Calculated properties

| formula | case | functional | remark | isotropic ¹⁷O hyperfine coupling [MHz] | principal ¹⁷O hyperfine value (smallest in size) [MHz] | principal ¹⁷O hyperfine value (middle in size) [MHz] | principal ¹⁷O hyperfine value (largest in size) [MHz] |
|---|---|---|---|---|---|---|---|
| amorphous InGaZnO4 of low density (4.75 g/cm³) | O atom (neighbours In at 2.09 Å (which has 4 O), In at 2.13 Å (4 O), Zn at 2.15 Å (4 O), Zn at 2.16 Å (4 O); 2.55 Å from the defect) at an O vacancy (charge +1; the missing O was bonded to 2 In and 1 Ga; nearest metals Ga at 1.7 Å, In at 2.0 Å, In at 2.3 Å, Ga at 3.3 Å and Zn at 3.8 Å) | HSE06 on r²SCAN geometries | not checked against measurements; a learned potential made the glass; this form is never the stable one in HSE06 | -49.7 | -36.9 | -37.5 | -74.7 |
| a-In–Ga–Zn–O with cation ratio In:Ga:Zn = 5:1:6 | O atom (neighbours Zn at 2.05 Å (which has 4 O), Zn at 2.06 Å (4 O), In at 2.22 Å (5 O), In at 2.28 Å (5 O); H at 2.14 Å; 2.14 Å from the defect) at interstitial H (charge 0; as H on metal; nearest metals Zn at 1.8 Å, Zn at 1.9 Å, In at 2.1 Å, Zn at 2.1 Å and In at 3.2 Å) | LAK on r²SCAN geometries | a learned potential made the glass; the structure isn't a minimum in HSE06; this form is never the stable one in HSE06 | -60.0 | -31.0 | -31.0 | -117 |